Relaxed structures from a DFT study of Te on As's site next to a vacancy of Ga in GaAs (F-43m)

They can include metastable forms and reference structures, such as a clean host or a free molecule. Learned potentials proposed many of the starting structures, and made any amorphous part.

A periodic cell (As127Ga127Te, charge -1, net moment 1 μB), relaxed in DD-r2SCAN (8.6% exact exchange):
255
Lattice="-11.3151 11.3151 11.3151 11.3151 -11.3151 11.3151 11.3151 11.3151 -11.3151" pbc="T T T"
Ga 11.318 8.489 -8.488
As 7.072 7.074 -7.072
As 12.73 7.073 -7.071
As 9.901 9.902 -7.073
As 7.073 12.729 -7.072
Ga 11.315 5.657 -5.658
Ga 8.486 8.488 -5.66
As 7.069 4.245 -4.245
As 12.731 4.243 -4.243
As 9.901 7.073 -4.244
As 7.07 9.9 -4.243
As 4.243 12.73 -4.241
Ga 16.983 2.836 -2.825
Ga 8.483 5.656 -2.834
Ga 14.145 5.66 -2.827
Ga 5.65 8.481 -2.835
Ga 11.315 8.486 -2.829
Ga 8.483 11.317 -2.829
Ga 5.658 14.146 -2.826
As 7.069 1.416 -1.417
As 12.73 1.414 -1.415
As 18.382 1.416 -1.41
As 4.238 4.242 -1.419
As 9.898 4.236 -1.423
As 15.557 4.246 -1.414
As 7.067 7.07 -1.419
As 12.732 7.076 -1.414
As 4.239 9.899 -1.418
As 9.901 9.904 -1.417
As 1.415 12.73 -1.414
As 7.075 12.734 -1.409
As 4.241 15.566 -1.415
Ga 5.655 0.001 -0.002
Ga 11.317 -0.002 0.001
Ga 16.974 0.007 0
Ga 2.818 2.825 -0.009
Ga 8.484 2.825 -0.002
Ga 14.145 2.829 -0.001
Ga 11.317 5.647 -0.015
Ga 5.65 5.653 -0.006
Ga 2.821 8.481 -0.007
Ga 8.484 8.488 -0.012
Ga 5.651 11.317 -0.006
Ga 11.312 11.311 0.012
Ga 2.831 14.146 0.001
As 1.413 -1.41 1.413
As 12.727 -1.416 1.418
As 18.385 -1.412 1.415
As 4.239 1.416 1.412
As 9.9 1.414 1.414
As 15.555 1.415 1.418
As 1.411 4.245 1.413
As 7.068 4.241 1.411
As 12.73 4.243 1.413
As -1.415 7.074 1.415
As 4.238 7.07 1.411
As 9.891 7.053 1.391
As 1.413 9.9 1.413
As 7.063 9.894 1.406
As -1.415 12.729 1.417
As 4.248 12.734 1.419
As 1.415 15.564 1.412
Ga 16.973 -2.827 2.827
Ga 2.83 -0.002 2.828
Ga 8.487 -0.003 2.83
Ga 14.143 0 2.831
Ga 19.805 0.004 2.823
Ga -0.004 2.827 2.823
Ga 5.654 2.825 2.827
Ga 11.316 2.829 2.828
Ga 16.975 2.829 2.829
Ga -2.832 5.661 2.83
Ga 2.822 5.656 2.827
Ga 8.484 5.651 2.828
Ga 14.153 5.653 2.827
Ga 11.359 8.436 2.756
Ga -0.004 8.488 2.829
Ga 5.645 8.488 2.827
Ga 2.828 11.317 2.826
Ga 8.441 11.367 2.784
Ga -0.001 14.146 2.828
Ga 5.668 14.143 2.844
Ga -2.828 16.977 2.827
Ga 2.831 16.975 2.83
As 4.246 -1.417 4.244
As 9.9 -1.419 4.243
As 15.556 -1.416 4.245
As 1.411 1.412 4.241
As 7.071 1.414 4.243
As 12.728 1.415 4.246
As -1.415 4.244 4.243
As 4.234 4.236 4.241
As 9.901 4.243 4.244
As 15.562 4.241 4.245
As 1.412 7.073 4.244
As 7.048 7.053 4.234
As 12.741 7.065 4.238
As -1.417 9.902 4.244
As 4.24 9.904 4.245
As 1.415 12.732 4.243
As -1.416 15.559 4.243
As 4.245 15.561 4.246
As 7.086 12.75 4.272
Te 10.051 10.017 4.394
Ga 2.833 -2.831 5.66
Ga 8.49 -2.838 5.661
Ga 14.14 -2.837 5.654
Ga -0.001 0 5.658
Ga 5.658 -0.002 5.66
Ga 11.314 -0.002 5.657
Ga 16.971 0 5.656
Ga -2.83 2.831 5.657
Ga 2.823 2.824 5.659
Ga 8.485 2.829 5.659
Ga 14.143 2.831 5.659
Ga 5.642 5.647 5.66
Ga -0.001 5.657 5.659
Ga 11.312 5.665 5.656
Ga 8.412 8.436 5.702
Ga -2.832 8.489 5.661
Ga 2.828 8.486 5.658
Ga -0.001 11.315 5.657
Ga 5.669 11.311 5.656
Ga -2.835 14.142 5.655
Ga 2.834 14.143 5.66
As 9.902 -4.254 7.071
As 15.552 -4.25 7.071
As 4.25 -4.248 7.071
As 1.416 -1.414 7.073
As 7.075 -1.416 7.07
As 12.727 -1.418 7.07
As -1.415 1.417 7.074
As 4.242 1.414 7.073
As 9.902 1.415 7.072
As -4.246 4.248 7.074
As 1.414 4.243 7.074
As 7.069 4.243 7.073
As 12.728 4.249 7.071
As -1.414 7.073 7.073
As 4.243 7.076 7.075
As 9.895 7.065 7.084
As -4.245 9.905 7.071
As 1.415 9.901 7.074
As 7.075 9.925 7.103
As -1.417 12.727 7.07
As 4.251 12.731 7.072
Ga 8.543 11.419 8.441
Ga 8.484 -5.666 8.49
Ga 14.124 -5.68 8.467
Ga 5.659 -2.828 8.487
Ga 11.311 -2.837 8.483
Ga 2.826 0.003 8.492
Ga 8.487 0 8.486
Ga 14.14 -0.002 8.483
Ga 0.002 2.828 8.493
Ga 5.656 2.829 8.489
Ga 11.316 2.831 8.487
Ga -2.828 5.66 8.489
Ga 2.829 5.66 8.488
Ga 8.483 5.653 8.496
Ga 14.14 5.671 8.483
Ga -5.662 8.494 8.485
Ga 0.002 8.484 8.491
Ga 5.658 8.499 8.489
Ga 11.295 8.527 8.477
Ga -2.831 11.313 8.489
Ga 2.834 11.319 8.484
Ga -5.668 14.14 8.476
Ga 0 14.139 8.481
As 12.711 -9.878 9.89
As 9.903 -7.073 9.898
As 12.728 -4.25 9.895
As 7.072 -4.241 9.901
As 4.248 -1.411 9.897
As 9.901 -1.416 9.899
As 1.414 1.416 9.909
As 7.075 1.415 9.898
As -1.413 4.246 9.904
As 4.243 4.246 9.9
As 9.902 4.241 9.905
As -4.246 7.074 9.901
As 1.413 7.067 9.908
As 7.071 7.077 9.902
As 12.723 7.088 9.891
As -7.08 9.909 9.893
As -1.415 9.898 9.904
As 4.239 9.904 9.907
As 9.877 9.925 9.894
Ga 8.482 -8.478 11.307
Ga 5.656 -5.653 11.317
Ga 11.307 -5.661 11.309
Ga 2.831 -2.816 11.316
Ga 8.484 -2.827 11.316
Ga 5.657 0.007 11.317
Ga 11.313 0 11.314
Ga -2.815 2.828 11.326
Ga 2.832 2.836 11.326
Ga 8.485 2.829 11.318
Ga 0.008 5.644 11.333
Ga -5.653 5.655 11.321
Ga 5.658 5.662 11.315
Ga 11.313 5.667 11.312
Ga -8.488 8.494 11.311
Ga -2.826 8.479 11.322
Ga 2.828 8.487 11.317
Ga 8.49 8.499 11.309
As 9.9 -9.899 12.722
As 7.071 -7.069 12.732
As 4.244 -4.238 12.729
As 1.444 -1.39 12.733
As 7.072 -1.412 12.728
As -1.387 1.435 12.745
As 4.247 1.416 12.725
As -4.237 4.241 12.736
As 7.074 4.247 12.729
As -7.072 7.074 12.727
As -1.415 7.061 12.738
As 4.242 7.074 12.73
As 9.899 7.078 12.728
As -4.244 9.898 12.729
As 1.409 4.224 12.75
Ga 5.65 -2.816 14.149
Ga 8.479 0.004 14.148
Ga 5.649 2.837 14.14
Ga 2.832 5.649 14.142
Ga -5.652 8.479 14.148
Ga 0.003 8.477 14.149
Ga 2.783 0.104 14.202
Ga 0.092 2.755 14.242
Ga -2.806 5.628 14.168
As 4.236 -1.39 15.536
As 7.07 -4.237 15.558
As 7.063 1.416 15.558
As -1.4 4.203 15.573
As 4.24 4.242 15.562
As -4.235 7.061 15.559
As 1.412 7.061 15.56
As 1.307 1.254 15.723
Ga 2.769 2.782 16.891
Ga 5.654 -5.648 16.971
Ga 2.819 -2.788 16.953
Ga 5.641 0.003 16.978
Ga -5.64 5.644 16.982
Ga 0.004 5.629 16.978
Ga 5.651 5.654 16.965
Ga -2.731 2.755 17.065
As -1.25 1.254 18.28
As 4.232 -4.227 18.381
As 1.421 -1.397 18.395
As 4.232 1.437 18.37
As -4.223 4.224 18.383
As 1.41 4.21 18.384
Ga -0.082 2.782 19.742
Ga 2.816 0.035 19.79
Ga 0.005 0.003 22.614

A periodic cell (As127Ga127Te, charge -2), relaxed in DD-r2SCAN (8.6% exact exchange):
255
Lattice="-11.3151 11.3151 11.3151 11.3151 -11.3151 11.3151 11.3151 11.3151 -11.3151" pbc="T T T"
As 7.078 7.079 -7.075
As 9.902 9.903 -7.076
Ga 5.666 5.667 -5.658
Ga 11.316 5.658 -5.657
Ga 8.49 8.491 -5.659
Ga 14.142 8.486 -5.656
Ga 5.657 11.317 -5.657
Ga 8.485 14.142 -5.656
Ga 16.975 5.649 -5.647
Ga 5.648 16.976 -5.647
As 7.067 4.239 -4.241
As 9.899 7.072 -4.241
As 15.555 7.072 -4.242
As 7.071 9.9 -4.241
As 12.726 9.901 -4.241
As 9.9 12.727 -4.241
As 7.071 15.555 -4.242
Ga 11.313 2.827 -2.828
Ga 16.981 2.831 -2.821
Ga 8.481 5.654 -2.828
Ga 14.141 5.657 -2.825
Ga 5.654 8.482 -2.828
Ga 11.31 8.488 -2.821
Ga 2.827 11.313 -2.828
Ga 8.488 11.311 -2.82
Ga 5.656 14.141 -2.825
Ga 2.831 16.982 -2.821
As 7.071 1.41 -1.41
As 12.73 1.415 -1.413
As 4.235 4.236 -1.416
As 9.899 4.24 -1.414
As 15.554 4.244 -1.411
As 1.41 7.071 -1.41
As 7.068 7.069 -1.415
As 12.725 7.067 -1.414
As 4.24 9.9 -1.415
As 9.899 9.899 -1.402
As 1.415 12.731 -1.413
As 7.067 12.725 -1.414
As 4.244 15.555 -1.411
Ga 11.314 0.002 0
Ga 16.979 0.011 -0.007
Ga 2.804 2.805 -0.025
Ga 8.482 2.826 0.001
Ga 14.139 2.836 0.007
Ga 19.793 2.831 -0.009
Ga 5.649 5.649 -0.004
Ga 11.304 5.661 0.009
Ga 16.964 5.662 0.008
Ga 2.826 8.483 0.001
Ga 8.478 8.479 0.015
Ga 14.128 8.487 0.009
Ga 0.001 11.314 0
Ga 5.66 11.304 0.009
Ga 2.835 14.139 0.007
Ga 8.486 14.129 0.009
Ga 0.01 16.98 -0.007
Ga 5.661 16.965 0.008
Ga 2.831 19.793 -0.009
As 7.071 -1.416 1.417
As 12.73 -1.414 1.414
As 4.236 1.413 1.407
As 9.901 1.415 1.417
As 15.556 1.416 1.416
As 21.215 1.412 1.403
As 1.412 4.236 1.408
As 7.068 4.24 1.413
As 18.383 4.244 1.418
As 12.727 4.25 1.421
As -1.416 7.072 1.417
As 4.239 7.068 1.413
As 9.903 7.073 1.42
As 15.55 7.074 1.422
As 1.415 9.901 1.417
As 7.073 9.903 1.42
As 12.704 9.872 1.426
As -1.414 12.731 1.414
As 4.249 12.728 1.421
As 9.871 12.705 1.426
As 1.415 15.557 1.416
As 7.073 15.551 1.422
As 4.243 18.383 1.418
As 1.411 21.216 1.403
Ga 5.656 -2.832 2.831
Ga 16.978 -2.822 2.822
Ga 2.823 -0.006 2.819
Ga 8.485 -0.002 2.83
Ga 14.142 0.005 2.83
Ga 19.802 0.004 2.82
Ga -0.006 2.824 2.819
Ga 5.65 2.824 2.822
Ga 11.309 2.838 2.834
Ga 16.965 2.836 2.833
Ga -2.833 5.657 2.831
Ga 2.824 5.65 2.822
Ga 8.478 5.667 2.826
Ga -0.002 8.486 2.83
Ga 5.666 8.478 2.826
Ga 2.838 11.309 2.834
Ga 0.005 14.143 2.83
Ga -2.822 16.979 2.822
Ga 2.835 16.965 2.833
Ga 0.004 19.803 2.82
Ga 14.12 5.682 2.852
Ga 11.215 8.539 2.91
Ga 8.538 11.215 2.91
Ga 5.681 14.12 2.853
As 7.067 -4.244 4.247
As 12.726 -4.244 4.246
As 4.24 -1.414 4.242
As 9.9 -1.417 4.246
As 15.558 -1.414 4.242
As 1.412 1.413 4.239
As 7.07 1.416 4.242
As 12.727 1.419 4.245
As 18.385 1.415 4.242
As -1.414 4.24 4.242
As 4.241 4.242 4.242
As 9.9 4.254 4.246
As 15.551 4.25 4.245
As -4.244 7.067 4.247
As 1.415 7.071 4.242
As 7.078 7.079 4.25
As -1.417 9.901 4.246
As 4.254 9.9 4.246
As -4.244 12.727 4.246
As 1.418 12.728 4.245
As -1.414 15.559 4.242
As 4.249 15.552 4.245
As 1.415 18.386 4.242
As 12.721 7.104 4.252
As 7.104 12.721 4.252
As 10.038 10.038 4.389
Ga 5.664 5.665 5.647
Ga 8.551 8.551 5.579
Ga 8.488 -2.837 5.662
Ga 14.144 -2.83 5.657
Ga 0 0 5.656
Ga 5.657 -0.001 5.656
Ga 11.315 0.001 5.657
Ga 2.827 2.827 5.652
Ga 8.487 2.838 5.653
Ga 14.138 2.838 5.663
Ga -0.002 5.658 5.656
Ga 11.311 5.69 5.661
Ga -2.838 8.488 5.662
Ga 2.837 8.488 5.653
Ga 0.001 11.315 5.657
Ga 5.69 11.312 5.661
Ga -2.831 14.145 5.657
Ga 2.838 14.139 5.663
Ga 14.062 8.539 5.757
Ga 8.538 14.062 5.758
As 12.583 10.038 6.934
As 10.038 12.584 6.934
As 12.704 -7.083 7.101
As 9.899 -4.255 7.073
As 15.553 -4.247 7.074
As 7.071 -1.416 7.073
As 12.726 -1.417 7.072
As 4.243 1.416 7.071
As 9.902 1.419 7.07
As 15.555 1.415 7.071
As 1.415 4.244 7.071
As 7.076 4.252 7.071
As 12.726 4.254 7.072
As -1.417 7.072 7.073
As 4.252 7.077 7.071
As 9.905 7.109 7.067
As 15.552 7.073 7.069
As -4.256 9.899 7.073
As 1.418 9.903 7.07
As 7.108 9.906 7.067
As -7.084 12.705 7.101
As -1.417 12.727 7.072
As 4.254 12.727 7.072
As 1.415 15.555 7.071
As 7.073 15.553 7.069
Ga 11.393 8.551 8.421
Ga 8.551 11.394 8.421
Ga 8.478 -5.672 8.494
Ga 14.128 -5.667 8.486
Ga 5.654 -2.829 8.491
Ga 11.31 -2.837 8.484
Ga 2.829 0.001 8.488
Ga 8.49 0.001 8.482
Ga 0 2.83 8.488
Ga 5.663 2.836 8.479
Ga 11.319 2.838 8.485
Ga -2.83 5.654 8.491
Ga 2.835 5.664 8.479
Ga 8.507 5.685 8.465
Ga -5.673 8.479 8.494
Ga 0 8.491 8.482
Ga 5.685 8.508 8.465
Ga -2.838 11.311 8.484
Ga 2.837 11.319 8.485
Ga -5.667 14.129 8.486
As 9.903 -7.077 9.899
As 7.068 -4.243 9.904
As 4.238 -1.416 9.905
As 9.899 -1.416 9.901
As 1.411 1.412 9.901
As 7.078 1.418 9.894
As -1.417 4.239 9.905
As 4.246 4.247 9.898
As 9.901 4.252 9.896
As -4.243 7.069 9.904
As 1.417 7.079 9.894
As 7.079 7.08 9.893
As 12.722 7.079 9.894
As -7.078 9.903 9.899
As -1.417 9.9 9.901
As 4.252 9.902 9.896
As 9.905 9.906 9.864
As 7.078 12.723 9.894
Ga 11.304 -5.666 11.312
Ga 8.481 -2.829 11.318
Ga 0.002 0.003 11.335
Ga 5.666 0.001 11.306
Ga 2.828 2.829 11.308
Ga 8.493 2.836 11.309
Ga 0 5.667 11.306
Ga 5.667 5.668 11.305
Ga -2.83 8.482 11.318
Ga 2.835 8.493 11.309
Ga 8.507 8.508 11.287
Ga -5.667 11.304 11.312
Ga 11.311 11.312 11.282
As 7.067 -1.416 12.734
As 4.256 1.419 12.716
As 7.074 4.247 12.726
As 1.418 4.257 12.716
As -1.417 7.068 12.734
As 4.246 7.075 12.726
As 9.901 7.077 12.72
As 7.076 9.902 12.72
Ga 2.878 -0.053 14.094
Ga 8.484 0.001 14.143
Ga 5.664 2.829 14.144
Ga -0.053 2.878 14.094
Ga 2.828 5.665 14.144
Ga 0 8.485 14.143
Ga 5.648 -2.828 14.159
Ga -2.829 5.648 14.159
As 4.231 -1.443 15.583
As -1.444 4.232 15.583
As 4.256 4.257 15.554
Te 1.276 1.277 15.696
Ga 5.637 0.003 16.97
Ga 2.878 2.878 17.025
Ga 0.002 5.638 16.97
Ga 2.747 -0.1 19.749
Ga -0.1 2.747 19.749
As 1.405 1.406 21.183

A periodic cell (As127Ga127Te, net moment 2 μB), relaxed in r2SCAN:
255
Lattice="-11.3357 11.3357 11.3357 11.3357 -11.3357 11.3357 11.3357 11.3357 -11.3357" pbc="T T T"
Ga 11.337 8.505 -8.503
Ga 8.504 11.338 -8.503
As 7.084 7.084 -7.084
As 12.752 7.086 -7.083
As 9.918 9.918 -7.085
As 7.086 12.752 -7.083
Ga 5.665 5.665 -5.665
Ga 11.336 5.668 -5.667
Ga 8.501 8.502 -5.667
Ga 5.667 11.336 -5.667
Ga 11.334 11.334 -5.668
As 9.919 7.085 -4.251
As 7.084 9.919 -4.251
As 7.084 4.25 -4.25
As 12.753 4.251 -4.25
As 4.25 7.085 -4.25
As 4.25 12.753 -4.25
Ga 8.501 5.666 -2.837
Ga 14.172 5.666 -2.834
Ga 5.666 8.501 -2.837
Ga 11.337 8.5 -2.835
Ga 8.5 11.338 -2.835
Ga 5.666 14.173 -2.834
As 1.423 1.424 -1.42
As 7.084 1.417 -1.416
As 12.753 1.417 -1.416
As 9.916 4.244 -1.423
As 15.59 4.249 -1.417
As 4.251 4.251 -1.415
As 1.416 7.085 -1.416
As 7.081 7.082 -1.421
As 12.755 7.085 -1.416
As 4.243 9.917 -1.423
As 9.919 9.92 -1.419
As 1.416 12.753 -1.416
As 7.085 12.755 -1.416
As 4.248 15.591 -1.417
Ga 5.665 0.001 -0.001
Ga 11.336 -0.001 0.001
Ga 2.831 2.832 -0.002
Ga 8.501 2.83 0
Ga 14.172 2.833 0
Ga 0.001 5.665 -0.001
Ga 5.665 5.665 -0.001
Ga 11.338 5.655 -0.012
Ga 2.829 8.501 0
Ga 8.5 8.5 -0.013
Ga -0.001 11.336 0.001
Ga 5.654 11.339 -0.012
Ga 11.332 11.332 0.005
Ga 2.832 14.173 0
As 1.416 -1.415 1.415
As 7.084 -1.417 1.418
As 12.752 -1.417 1.42
As 18.423 -1.417 1.417
As -1.416 1.416 1.415
As 4.25 1.417 1.419
As 9.919 1.416 1.418
As 15.593 1.417 1.413
As 7.081 4.246 1.415
As 1.416 4.25 1.418
As 12.755 4.251 1.419
As -1.418 7.084 1.418
As 4.245 7.082 1.415
As 9.905 7.064 1.398
As 1.415 9.919 1.418
As 7.063 9.906 1.398
As -1.417 12.752 1.42
As 4.25 12.755 1.419
As 1.416 15.594 1.413
As -1.418 18.423 1.417
Ga 5.668 -2.834 2.835
Ga 11.337 -2.837 2.838
Ga 17.004 -2.834 2.835
Ga 2.833 -0.002 2.833
Ga 8.501 -0.001 2.835
Ga 14.173 -0.001 2.832
Ga -0.003 2.834 2.833
Ga 5.666 2.83 2.835
Ga 11.337 2.832 2.834
Ga 17.007 2.832 2.834
Ga -2.835 5.669 2.835
Ga 2.829 5.666 2.835
Ga 8.5 5.654 2.834
Ga 14.175 5.665 2.838
Ga 11.374 8.439 2.772
Ga -0.001 8.502 2.835
Ga 5.653 8.5 2.834
Ga -2.837 11.338 2.838
Ga 2.831 11.338 2.834
Ga 8.438 11.375 2.772
Ga -0.002 14.174 2.832
Ga 5.664 14.176 2.838
Ga -2.835 17.004 2.835
Ga 2.832 17.008 2.834
As 7.063 7.064 4.24
As 7.087 -4.253 4.252
As 12.751 -4.254 4.254
As 4.251 -1.417 4.252
As 9.918 -1.418 4.252
As 15.587 -1.417 4.252
As 1.414 1.415 4.251
As 7.084 1.416 4.253
As 12.755 1.417 4.251
As 4.243 4.244 4.251
As 9.919 4.247 4.253
As 15.59 4.248 4.253
As -1.418 4.252 4.252
As -4.253 7.088 4.252
As 1.415 7.085 4.253
As 12.767 7.085 4.262
As -1.419 9.918 4.252
As 4.246 9.92 4.253
As -4.255 12.752 4.254
As 1.416 12.755 4.251
As 7.085 12.768 4.262
As -1.417 15.588 4.252
As 4.248 15.59 4.253
Te 10.062 10.062 4.396
Ga 2.838 -2.837 5.668
Ga 8.504 -2.837 5.671
Ga 14.169 -2.837 5.667
Ga 5.667 -0.001 5.67
Ga 11.334 -0.001 5.668
Ga -2.837 2.838 5.668
Ga 2.829 2.829 5.67
Ga 8.5 2.832 5.671
Ga 14.168 2.835 5.67
Ga -0.001 5.668 5.67
Ga 5.654 5.655 5.672
Ga 11.332 5.672 5.666
Ga 8.438 8.439 5.708
Ga -2.837 8.505 5.671
Ga 2.831 8.5 5.671
Ga -0.002 11.335 5.668
Ga 5.671 11.332 5.666
Ga -2.837 14.169 5.667
Ga 2.835 14.169 5.67
As 12.759 -7.09 7.093
As 4.258 -4.257 7.086
As 9.92 -4.254 7.085
As 1.419 -1.418 7.086
As 7.086 -1.417 7.086
As 12.75 -1.418 7.084
As -1.418 1.419 7.086
As 4.25 1.417 7.087
As 9.917 1.417 7.089
As -4.257 4.258 7.086
As 1.416 4.251 7.087
As 7.085 4.251 7.089
As 12.751 4.255 7.085
As -1.417 7.087 7.086
As 4.25 7.085 7.089
As 9.928 7.085 7.101
As -4.255 9.921 7.085
As 1.416 9.918 7.089
As 7.085 9.929 7.101
As -7.09 12.76 7.093
As -1.419 12.75 7.084
As 4.254 12.752 7.085
Ga 8.506 -5.675 8.502
Ga 14.167 -5.671 8.501
Ga 5.671 -2.836 8.501
Ga 11.333 -2.837 8.503
Ga 2.833 0.001 8.505
Ga 8.498 -0.001 8.507
Ga 14.165 0 8.499
Ga 0.001 2.833 8.505
Ga 5.666 2.833 8.506
Ga 11.336 2.835 8.503
Ga -2.836 5.672 8.501
Ga 2.832 5.666 8.506
Ga 8.504 5.665 8.509
Ga 14.166 5.679 8.5
Ga -5.675 8.506 8.502
Ga -0.002 8.499 8.507
Ga 5.664 8.505 8.509
Ga 11.366 8.565 8.46
Ga -2.837 11.334 8.503
Ga 2.835 11.337 8.503
Ga 8.564 11.366 8.46
Ga -5.671 14.167 8.501
Ga 0 14.165 8.499
Ga 5.678 14.167 8.5
As 9.922 -7.087 9.918
As 7.086 -4.252 9.919
As 4.254 -1.416 9.918
As 9.918 -1.417 9.921
As 1.415 1.416 9.924
As 7.079 1.417 9.927
As 4.248 4.249 9.924
As 9.919 4.248 9.924
As -1.417 4.255 9.918
As -4.253 7.087 9.919
As 1.416 7.079 9.927
As 7.085 7.086 9.921
As 12.749 7.103 9.904
As -7.088 9.923 9.918
As -1.417 9.918 9.921
As 4.248 9.92 9.924
As 9.922 9.922 9.913
As 7.102 12.749 9.904
Ga 8.506 -8.503 11.33
Ga 5.669 -5.669 11.336
Ga 2.839 -2.831 11.334
Ga 8.501 -2.834 11.338
Ga 5.658 -0.001 11.35
Ga -2.831 2.84 11.334
Ga 2.831 2.831 11.348
Ga 8.5 2.832 11.341
Ga -5.669 5.67 11.336
Ga -0.002 5.658 11.35
Ga 5.667 5.667 11.339
Ga 11.334 5.68 11.328
Ga -8.503 8.506 11.33
Ga -2.835 8.501 11.338
Ga 2.832 8.5 11.341
Ga 8.506 8.507 11.331
Ga 5.68 11.334 11.327
As 7.086 -7.086 12.752
As 4.251 -4.25 12.755
As 1.432 -1.407 12.754
As 7.083 -1.417 12.757
As -1.408 1.432 12.754
As 4.234 1.414 12.772
As 1.413 4.235 12.772
As -4.25 4.252 12.755
As 7.083 4.25 12.756
As -7.086 7.087 12.752
As -1.418 7.083 12.757
As 4.25 7.083 12.756
Ga 5.661 -2.829 14.176
Ga 2.79 0.031 14.234
Ga 0.03 2.79 14.234
Ga 5.66 2.833 14.175
Ga -2.829 5.662 14.176
Ga 2.833 5.661 14.175
As 4.243 -1.413 15.591
As -1.414 4.244 15.591
As 4.248 4.249 15.592
As 1.344 1.345 15.712
Ga 5.658 -5.655 17.004
Ga 2.79 -2.771 17.035
Ga 5.654 0.006 17.011
Ga -2.771 2.79 17.035
Ga 2.807 2.808 16.986
Ga -5.656 5.658 17.004
Ga 0.006 5.655 17.011
As -1.294 1.345 18.35
As 4.234 -4.233 18.419
As 1.345 -1.293 18.35
As -4.233 4.235 18.419
Ga 2.807 -0.019 19.813
Ga -0.019 2.808 19.813
Ga 0.006 0.006 22.66
